DFT results

We ran rSCAN on ordered ReSTe0.75Se0.25 [R3m] (remark: doubtful: the gap is so narrow that the bands may be crossed or inverted) and found that its theoretical band gap is 0.1 eV. When CuIn3Sb2S2 [P-4m2] is calculated with HSE06 (remark: doubtful), the theoretical band gap is 0.2 eV. We ran HISS on nickel tungsten selenide (NiWSe4) [P2/c] and found that its theoretical band gap is 0.0 eV. When ZrNb3C4 [Pmmm] is calculated with HSE06, the theoretical band gap is 0.0 eV. We ran HSE06 on ordered In0.6Ga0.4Sb [I-4m2] and found that its theoretical band gap is 0.3 eV. We ran HISS+SOC on silver copper scandium selenide (AgCuSc2Se4) [I-42m] (+0.75% [001] uniaxial strain) and found that its theoretical band gap is 2.6 eV. We ran HSE06 on NbNi3 intermetallic [Fmmm] and found that its theoretical band gap is 0.0 eV. When ordered In0.75Ga0.25Sb0.25As0.75 [R3m] is calculated with r2SCAN+D4 (remark: doubtful: the gap is so narrow that the bands may be crossed or inverted), the theoretical band gap is 0.0 eV. We ran MS1 on titanium molybdenum tantalum silicide (TiMo2TaSi4) [Pmm2] (under uniaxial strain of +3% in the [010] direction, other dimensions fixed) and found that its theoretical band gap is 0.0 eV. When chalcopyrite ZnSiP2 [I-42d] (+1.6% [100] uniaxial strain) is calculated with HSE06, the theoretical band gap is 2.0 eV. As measured, unstrained ZnSiP2 (I-42d) has a band gap of 2.14 eV (124 K, pseudodirect or indirect, weak, E perpendicular to c, possibly defect-related, absorption). When NbV2Mn3Al6 intermetallic [Imm2] is calculated with HSE06, the theoretical band gap is 0.5 eV. When MgZn2S3 [P3m1] is calculated with HSE06@PBE, the theoretical band gap is 3.5 eV. When ordered Be2Si0.5Ge0.5 [R-3m] is calculated with HSE06, the theoretical band gap is 0.0 eV. When HfGeO4 [Cmmm] (+1% biaxial strain parallel to (001)) is calculated with WC, the theoretical band gap is 1.6 eV. We ran r2SCAN on AlB2-type TiB2 [P6/mmm] (-1.5% uniaxial strain along [11-20]) and found that its theoretical band gap is 0.0 eV. Measurements on unstrained TiB2 (P6/mmm) find a band gap of 0 eV (a metal, no gap). We ran optB88-vdW on AuAg2Zn [I4/mmm] and found that its theoretical band gap is 0.0 eV. When AsNO [Cc] (at the lattice parameters of PNO) is calculated with SCAN+rVV10, the theoretical band gap is 2.9 eV. We ran GAM on zinc tantalum oxide (ZnTa2O6) [Imm2] and found that its theoretical band gap is 2.9 eV. In the lab, ZnTa2O6 (Pbcn) shows a band gap of 4.36 eV. We ran r2SCAN+rVV10 on Ag2CuIn [P4/mmm] and found that its theoretical band gap is 0.0 eV. We ran HSEsol on calcium copper platinum silicide (CaCuPtSi2) [I-4m2] and found that its theoretical band gap is 0.0 eV. When lanthanum scandium silicide (LaSc2Si3) [P4/mmm] is calculated with HSE06, the theoretical band gap is 0.0 eV. We ran PBEsol on ordered In0.8Al0.2As0.8Sb0.2 [R3m] (at the lattice parameters of In4AlP4Sb) and found that its theoretical band gap is 0.0 eV. We ran AM05 on BaVO2H [P4/mmm] and found that its theoretical band gap is 0.0 eV. We ran TM on CaZn4Se4Te [Imm2] (shear strain of +4.5% between the [100] and [010] directions) and found that its theoretical band gap is 1.2 eV.